Calculated properties

Sr2BiF2 (I4/mmm), neutral interstitial bismuth (Bi_i), 25-atom supercell, referenced to the pure elements
functional: OFR2
remark: doubtful: it includes the strain energy of another functional's geometry
defect formation enthalpy ΔHf: 2.10 eV

TiNbFe4 (F-43m), neutral iron-on-titanium antisite (FeTi), 24-atom supercell, referenced to the pure elements
functional: GGA-PBEsol
remark: doubtful
defect formation enthalpy ΔHf: 0.99 eV

Li2YScSe4 (P2/m), neutral Li-on-Y antisite, 32-atom cell, from the pure elements
functional: GGA-PBEsol
defect formation enthalpy ΔHf: 4.54 eV

ScMnFe4 (F-43m), neutral manganese vacancy (VMn), 24-atom supercell, referenced to the pure elements
functional: HSE
remark: doubtful: it includes the strain energy of another functional's geometry
defect formation enthalpy ΔHf: 2.00 eV

CaLaAgSi3 (Fmmm), neutral interstitial silicon (Si_i), 24-atom supercell, referenced to the pure elements
functional: N12
defect formation enthalpy ΔHf: 1.91 eV

Ca3YAl8 (P3m1), neutral aluminum-on-calcium antisite (AlCa) (next to 12 Al, 1 Ca and 3 Y), 36-atom supercell, referenced to the pure elements
functional: r2SCAN-L
remark: doubtful: it includes the strain energy of another functional's geometry
defect formation enthalpy ΔHf: 1.59 eV

La2Pt3AgSn4 (P-4m2), neutral tin vacancy (VSn) (site 1 of 3), 30-atom supercell, referenced to the pure elements
functional: GGA-PBEsol
defect formation enthalpy ΔHf: 2.37 eV

Tl2PbHfS4 (C2/c), neutral interstitial hafnium (Hf_i), 32-atom supercell, referenced to the pure elements
functional: HSE
remark: doubtful: it includes the strain energy of another functional's geometry
defect formation enthalpy ΔHf: 2.07 eV

AuSn3 (C2), neutral tin vacancy (VSn) (14-fold site), Sn-rich limit, 32-atom supercell
functional: r²SCAN
remark: doubtful: it includes the strain energy of another functional's geometry
defect formation enthalpy ΔHf: -0.12 eV

Sr5Si2As (I4/mcm), neutral Sr vacancy (8-fold site), 32-atom cell, from the pure elements
functional: GGA-PBEsol
remark: doubtful: it relaxed to a cell whose proportions differ from the given one's by over 8%
defect formation enthalpy ΔHf: 1.40 eV

ordered Ga0.8Al0.2P0.6As0.4 (Cm), neutral gallium vacancy (VGa) (site 4 of 4), 30-atom supercell, referenced to the pure elements
functional: r2SCAN+D3(BJ)-ATM
defect formation enthalpy ΔHf: 4.74 eV

beta-Hg (I4/mmm), neutral Hg interstitial, 32-atom cell, from the pure elements
functional: GGA-PBEsol
defect formation enthalpy ΔHf: 0.42 eV

ordered Ge0.5625Si0.4375 (Pmm2), neutral germanium vacancy (VGe) (site 6 of 9), Ge-rich limit, 32-atom supercell
functional: PET-OMAD-S (machine-learned potential)
remark: doubtful: a label or description may not fit the structure that was computed
defect formation enthalpy ΔHf: 2.33 eV

LiTcF6 (Fm-3m), neutral technetium vacancy (VTc), 32-atom supercell, referenced to the pure elements
functional: GGA-PBEsol
defect formation enthalpy ΔHf: 15.95 eV

Nb12PtSn3 (Pmmm), neutral tin vacancy (VSn) (site 1 of 2), 32-atom supercell, referenced to the pure elements
functional: r²SCAN
defect formation enthalpy ΔHf: 4.67 eV

Rb2CaMgBi2 (P-4m2), neutral calcium-on-magnesium antisite (CaMg), 24-atom supercell, referenced to the pure elements
functional: HSE
remark: doubtful: it includes the strain energy of another functional's geometry
defect formation enthalpy ΔHf: -0.61 eV

YScSe2 (P-3m1), neutral scandium-on-selenium antisite (ScSe), 36-atom supercell, referenced to the pure elements
functional: PET-OMAD-S (machine-learned potential)
defect formation enthalpy ΔHf: 6.27 eV

Y6VO12 (R-3), neutral interstitial copper (Cu_i), 38-atom supercell, referenced to the pure elements
functional: r²SCAN
defect formation enthalpy ΔHf: -1.43 eV

Nb3Mn8Ir (P3m1), neutral niobium-on-manganese antisite (NbMn) (site 1 of 4), 36-atom supercell, referenced to the pure elements
functional: SOGGA
remark: doubtful: it includes the strain energy of another functional's geometry
defect formation enthalpy ΔHf: 1.10 eV

CuGeAsTe (R3m), neutral germanium vacancy (VGe), 28-atom supercell, referenced to the pure elements
functional: r2SCAN-L
remark: doubtful: it includes the strain energy of another functional's geometry
defect formation enthalpy ΔHf: 0.73 eV

gold(I) iodide (AuI) (C2/m), neutral iodine vacancy (VI), I-rich limit, 32-atom supercell
functional: rev-vdW-DF2
remark: doubtful: it includes the strain energy of another functional's geometry
defect formation enthalpy ΔHf: 1.91 eV

La6GeBi2Te3 (C2/m), neutral Ge-on-Bi antisite, 36-atom cell, from the pure elements
functional: GGA-PBEsol
defect formation enthalpy ΔHf: 0.33 eV

ordered YHf0.5Zr0.5N2 (P2/m), neutral hafnium vacancy (VHf), 64-atom supercell, referenced to the pure elements
functional: SevenNet-l3i5 (machine-learned potential)
defect formation enthalpy ΔHf: 3.66 eV

CrPd14Ga (P4/mmm), neutral palladium vacancy (VPd) (site 1 of 5), 32-atom supercell, referenced to the pure elements
functional: r²SCAN
defect formation enthalpy ΔHf: 1.35 eV